At the HSE06 ΔSCF on r2SCAN+rVV10 geometries level, a Ni atom (in C5H5Ni; bonded to 5 C, and to 3 Si of the surface) of the adsorbed product of the step Si-H* + NiCp2 → Si-Ni(C5H5)* + CpH on Si(100)-(2×1), with one H on each dimer atom (coverage 0.85 per nm²) (remark: its lab check passed, but had no case like this; its calibration, in a metal, may not carry over; the product may have lower forms; less sure for a transition metal in a compound) shows a Ni 2p3/2 binding energy (referenced to the vacuum level of the adsorbate-free surface, calibrated to one measured line) of 858.31 eV. According to HSE06 ΔSCF on r2SCAN+rVV10 geometries, a Ni atom (in C3NiO3; bonded to 3 C, and to N of the surface) of the adsorbed product of the step Ni(CO)4 → Ni(CO)3* + CO on (0001)-oriented β-Si3N4 with surface concentrations of 6.0 × 10¹⁴ NH2/cm² and 6.0 × 10¹⁴ NH/cm² (coverage 0.67 per nm²) (remark: its lab check passed, but had no case like this; its calibration, in a metal, may not carry over; the product may have lower forms; less sure for a transition metal in a compound) has a Ni 2p3/2 binding energy (referenced to the vacuum level of the adsorbate-free surface, calibrated to one measured line) of 858.78 eV. According to RPBE ΔSCF on r2SCAN+rVV10 geometries, a Ni atom (in C3NiO3; bonded to 3 C, and to 3 Ir of the surface) of the adsorbed product of the step Ni(CO)4 → Ni(CO)3* + CO* on clean Ir(111) (coverage 0.98 per nm²) (remark: its lab check passed, but had no case like this; its calibration, in a metal, may not carry over; the product may have lower forms; less sure for a transition metal in a compound) has a Ni 2p3/2 core-level binding energy relative to EF (calibrated against one experimental peak) of 852.98 eV. At the r2SCAN ΔSCF on r2SCAN+rVV10 geometries level, a surface Ni atom (bonded to 4 Si, and to O of the adsorbate; 0.1 Å above the adsorbate-free surface's top heavy atom) beside intact adsorbed Si(OEt)4 on bare Pnma-NiSi(010) (shortest cell edge along b) (coverage 0.44 per nm²) (remark: its lab check passed, but had no case like this; the thin slab distorts; the surface is metastable, as it has a lower form; its calibration, in a metal, may not carry over) shows a Ni 2p3/2 core-level binding energy relative to EF (calibrated against one experimental peak) of 852.90 eV.